First-principles data

[r2SCAN] ZrOSe [P213]: bulk modulus = 133 GPa
[r2SCAN] trigonal dichromium carbide (Cr2C) [P-31m, #162]: bulk modulus = 158 GPa
[r2SCAN+rVV10] PbBi4Te7 [P-3m1]: bulk modulus = 31 GPa
[r2SCAN] rhombohedral ScHf4Zr3N8 [R-3m, #166]: bulk modulus = 264 GPa
[r2SCAN] orthorhombic Rb2Li3AlO4 [Ibam, #72]: bulk modulus = 54 GPa
[r2SCAN] SrZn13 [Fm-3c]: bulk modulus = 85 GPa
[r2SCAN] LaGeF [Cmcm]: bulk modulus = 88 GPa
[r2SCAN] cubic Cs2CdFe(CN)6 [Fm-3m, #225]: bulk modulus = 54 GPa